According to DFT-r2SCAN, Ga substituting for Hg in potarite (PdHg) (P4/mmm) (1 in 16) (remark: doubtful) has a ΔE_sub of -0.51 eV. According to PET-MAD-S 1.6 (machine-learned potential), AsGaInN (R3m, rhombohedral) has a G_VRH of 44.41 GPa, a VRH Young's modulus of 114.3 GPa, an elastic modulus C11 of 160.0 GPa, an elastic modulus C12 of 53.70 GPa, an elastic modulus C13 of 48.18 GPa and an elastic modulus C33 of 186.0 GPa.